BaPdIn [P-62m], (10-10) surface, 6.7 Å film
functional: HSE06 hybrid DFT
work function: 2.21 eV